* rhombohedral LaAlO3 (space group R-3c), Ta_i: r2SCAN (remark: this charge state isn't settled) net atomic charge of Ta from Bader analysis, defect charge state +2 1.74 e, net atomic charge of Ta from Bader analysis, defect charge state +1 1.44 e, net atomic charge of Ta from Bader analysis, defect charge state 0 1.18 e, net atomic charge of Ta from Bader analysis, defect charge state -1 0.99 e
* HfSiO4 (space group I41/amd), Ta_i: r2SCAN (remark: this charge state isn't settled; may be far off, from a poor partition) net atomic charge of Ta from Bader analysis, defect charge state -1 1.08 e, net atomic charge of Ta from Bader analysis, defect charge state -2 0.76 e, net atomic charge of Ta from Bader analysis, defect charge state -4 1.52 e, net atomic charge of Ta from Bader analysis, defect charge state -5 1.31 e